First-principles data

- monoclinic HfO2 (P21/c), S on O's site next to W on Hf's site, charge 0, spin 1, on the O site with 3 Hf at a mean 2.08 Å, about C1 symmetry, nucleus: Hf with 6 O at 2.03 to 2.25 Å and 1 S at 2.53 Å, 3.49 Å from the atom with the most spin: HSE06 hybrid DFT net spin on the atom (in its Voronoi cell) 0.011 electrons, net s spin on the atom (in its PAW sphere) 0.001 electrons, net p spin on the atom (in its PAW sphere) 0.001 electrons, net d spin on the atom (in its PAW sphere) 0.006 electrons
- 3C-SiC, Ag at the Si position, 3C polytype, charge -1, spin 1, about C3v symmetry, nucleus: Si with 4 C at 1.81 to 1.90 Å, 3.8 Å from the atom with the most spin, mean of 3 alike: PBEsol on HSE06 geometries net spin on the atom (in its Voronoi cell) 0.010 electrons
- zincblende InP, In-on-P antisite defect, charge 0, spin 1, about C3v symmetry, nucleus: P with 4 In at 2.56 to 2.57 Å, 4.19 Å from the atom with the most spin, mean of 6 alike: HSE06 hybrid DFT net spin on the atom (in its Voronoi cell) 0.069 electrons, net s spin on the atom (in its PAW sphere) 0.004 electrons, net p spin on the atom (in its PAW sphere) 0.036 electrons, net d spin on the atom (in its PAW sphere) 0.001 electrons
- baddeleyite (ZrO2), Ru at the Zr position, charge +1, spin 3/2, about C1 symmetry, nucleus: Zr with 7 O at 2.05 to 2.33 Å, 3.37 Å from the atom with the most spin: PBEsol on HSE06 geometries net spin on the atom (in its Voronoi cell) 0.009 electrons
- rutile SnO2 (P42/mnm), Ga on Sn's site next to interstitial H, charge +1, spin 1/2, about C1 symmetry, nucleus: Sn with 6 O at 2.00 to 2.18 Å, 2.18 Å from the atom with the most spin: r²SCAN on HSE06 geometries net spin on the atom (in its Voronoi cell) -0.007 electrons
- ordered Hf0.5Zr0.5O2 (Pc), F–Sc complex (F(O)–Sc(Hf)), polar orthorhombic phase, Hf and Zr in alternate (001) planes, charge -1, spin 1/2, on the O site with 2 Hf and 1 Zr at a mean 2.11 Å, about C1 symmetry, nucleus: Zr with 7 O at 2.02 to 2.30 Å, 3.52 Å from the atom with the most spin: PBEsol on HSE06 geometries net spin on the atom (in its Voronoi cell) 0.007 electrons
- α-Al2O3 (R-3c), Si on Al's site next to Zr on Al's site, charge +1, spin 1/2, about C1 symmetry, nucleus: Si with 6 O at 1.69 to 1.91 Å, part of the defect, 3.31 Å from the atom with the most spin: r²SCAN on HSE06 geometries (remark: this charge is never the stable one) net spin on the atom (in its Voronoi cell) 0.013 electrons
- diamond cubic Si (Fd-3m), In–S complex (In(Si)–S(Si)), charge 0, spin 1/2, about C3v symmetry, nucleus: Si with 4 Si at 2.35 to 2.36 Å, 3.86 Å from the atom with the most spin, mean of 3 alike: PBEsol on HSE06 geometries (remark: probably depends on the cell's size) net spin on the atom (in its Voronoi cell) 0.009 electrons
- hexagonal La2O3 (P-3m1), F on O's site next to N on O's site, charge -1, spin 1/2, on the O site with 6 La at a mean 2.73 Å and the O site with 4 La at a mean 2.39 Å, about Cs symmetry, nucleus: La with 7 O at 2.36 to 2.90 Å, with the most spin, mean of 2 alike: DD-PBE0 on HSE06 geometries (remark: this charge is never the stable one; the defect's images may have set the spin's place) net spin on the atom (in its Voronoi cell) 0.102 electrons
- diamond-cubic Ge (Fd-3m), C-vacancy complex (C(Ge)–V(Ge)), at the measured lattice, charge -2, spin 1, about Cs symmetry, nucleus: Ge with 4 Ge at 2.46 to 2.49 Å, 7.11 Å from the atom with the most spin, mean of 2 alike: r²SCAN on HSE06 geometries net spin on the atom (in its Voronoi cell) 0.038 electrons
- wurtzite AlN (P6_3mc), Fe at the Al position, charge +1, spin 2, about C3v symmetry, nucleus: Al with 4 N at 1.87 to 1.90 Å, 3.14 Å from the atom with the most spin, mean of 6 alike: r²SCAN on HSE06 geometries net spin on the atom (in its Voronoi cell) 0.013 electrons